According to PBEsol, BiMnO3 in R3, no. 146 (remark: not the ground state; doubtful: the cells may differ in a second way, such as a distortion that only some of them made, so their differences needn't come from the stated change) has a magnetic moment of 0.2 μB per atom. Experimentally, BiMnO3 (phase not stated) has a saturation moment per atom of 0.72 μB (polycrystal, bulk).
According to PBE, NiPt in P2 (-0.8% uniaxial strain along [001]) has a magnetic moment of 0.5 μB per atom. When unstrained NiPt (disordered, Fm-3m) is measured, the saturation moment per atom is 0.25 μB (disordered, vibrating sample magnetometer).